DFT results

Calculations on CuPt-ordered InGaSb2 (R3m) (-2% uniaxial strain along [11-20]) with GGA-PBEsol yield an average strain perpendicular to the loading direction of 0.532 %.
Calculations on ordered ZrS0.5Se0.5Te (P3m1, no. 156) (+2% uniaxial strain parallel to [1-100]) with PBE+D3(BJ) yield an average strain perpendicular to the loading direction of -0.686 %.